First-principles data

With r²SCAN on HSE06 geometries, we obtain for the V$_{\mathrm{As}}$–B$_{\mathrm{Ga}}$ center in gallium monoarsenide (GaAs) (charge 0, spin 1/2, about Cs symmetry, nucleus: As with 4 Ga at 2.45 to 2.46 Å, 5.87 Å from the atom with the most spin) (remark: this charge is never the stable one; the isotropic part lacks core polarization; in a test radical the isotropic part was over 25% off the all-electron value) an isotropic part of the ⁷⁵As hyperfine interaction of 76.7 MHz and a ⁷⁵As dipolar hyperfine coupling A$_{dip}$ (A∥ = A$_{iso}$ + 2A_dip) of 6.57 MHz.